SnPb2Si3Ge6 (space group P31m)
functional: r2SCAN
remark: without LO-TO splitting
highest phonon wavenumber at q = 0 (without LO–TO splitting): 347 cm-1